Calculated properties

[r2SCAN meta-GGA] amorphous Zr66Pd21N13 (remark: a learned potential made the glass): cv (harmonic, 500 K) = 0.286 kJ/(kg K), cv (harmonic, 600 K) = 0.289 kJ/(kg K)
[r2SCAN meta-GGA] Fe66B29C5 amorphous alloy (remark: a learned potential made the glass): cv (harmonic, 100 K) = 0.225 kJ/(kg K), cv (harmonic, 150 K) = 0.337 kJ/(kg K), cv (harmonic, 200 K) = 0.413 kJ/(kg K), cv (harmonic, 250 K) = 0.464 kJ/(kg K), cv (harmonic, 300 K) = 0.499 kJ/(kg K), cv (harmonic, 400 K) = 0.542 kJ/(kg K)
[r2SCAN+rVV10] a-Al2O3-MgO-HfO2-Y2O3 (molar ratio 28.8:32.9:30.1:8.2) (remark: a learned potential made the glass): cv (harmonic, 100 K) = 0.170 kJ/(kg K), cv (harmonic, 150 K) = 0.277 kJ/(kg K), cv (harmonic, 200 K) = 0.365 kJ/(kg K), cv (harmonic, 250 K) = 0.434 kJ/(kg K), cv (harmonic, 300 K) = 0.486 kJ/(kg K), cv (harmonic, 400 K) = 0.554 kJ/(kg K)
[r2SCAN+rVV10] a-TiO2-ZrO2 (molar ratio 68:32) (remark: a learned potential made the glass): cv (harmonic, 500 K) = 0.703 kJ/(kg K), cv (harmonic, 600 K) = 0.729 kJ/(kg K)
[r2SCAN+rVV10] a-SnO2-In2O3-SiO2 (molar ratio 81.8:10.5:7.7) (remark: a learned potential made the glass): cv (harmonic, 100 K) = 0.160 kJ/(kg K), cv (harmonic, 150 K) = 0.238 kJ/(kg K), cv (harmonic, 200 K) = 0.300 kJ/(kg K), cv (harmonic, 250 K) = 0.346 kJ/(kg K), cv (harmonic, 300 K) = 0.381 kJ/(kg K), cv (harmonic, 400 K) = 0.426 kJ/(kg K)
[r2SCAN+rVV10] amorphous Zn70Zr22In8 oxide (remark: a learned potential made the glass): cv (harmonic, 100 K) = 0.220 kJ/(kg K), cv (harmonic, 150 K) = 0.315 kJ/(kg K), cv (harmonic, 200 K) = 0.386 kJ/(kg K), cv (harmonic, 250 K) = 0.437 kJ/(kg K), cv (harmonic, 300 K) = 0.473 kJ/(kg K), cv (harmonic, 400 K) = 0.517 kJ/(kg K)
[r2SCAN+rVV10] a-Si0.59Sr0.24La0.17O0.94N0.49 (remark: a learned potential made the glass): cv (harmonic, 500 K) = 0.608 kJ/(kg K), cv (harmonic, 600 K) = 0.639 kJ/(kg K)
[r2SCAN+rVV10] a-Al2O3-La2O3-CaO (molar ratio 51.7:20.7:27.6) (remark: a learned potential made the glass): cv (harmonic, 500 K) = 0.666 kJ/(kg K), cv (harmonic, 600 K) = 0.693 kJ/(kg K)
[r2SCAN+rVV10] a-HfO2-La2O3-Ta2O5 (molar ratio 73.4:14.6:12) (remark: a learned potential made the glass): cv (harmonic, 100 K) = 0.126 kJ/(kg K), cv (harmonic, 150 K) = 0.183 kJ/(kg K), cv (harmonic, 200 K) = 0.227 kJ/(kg K), cv (harmonic, 250 K) = 0.260 kJ/(kg K), cv (harmonic, 300 K) = 0.284 kJ/(kg K), cv (harmonic, 400 K) = 0.314 kJ/(kg K)
[r2SCAN+rVV10] a-B2O3-Al2O3 (molar ratio 65:35) (remark: a learned potential made the glass): cv (harmonic, 500 K) = 1.15 kJ/(kg K), cv (harmonic, 600 K) = 1.23 kJ/(kg K)
[r2SCAN+rVV10] amorphous Ta51Si35Hf14 oxide (remark: a learned potential made the glass; the cells have voids): cv (harmonic, 500 K) = 0.422 kJ/(kg K), cv (harmonic, 600 K) = 0.441 kJ/(kg K)
[r2SCAN+rVV10] a-Te42As40Se18 (remark: a learned potential made the glass): cv (harmonic, 100 K) = 0.194 kJ/(kg K), cv (harmonic, 150 K) = 0.222 kJ/(kg K), cv (harmonic, 200 K) = 0.235 kJ/(kg K), cv (harmonic, 250 K) = 0.242 kJ/(kg K), cv (harmonic, 300 K) = 0.246 kJ/(kg K), cv (harmonic, 400 K) = 0.250 kJ/(kg K)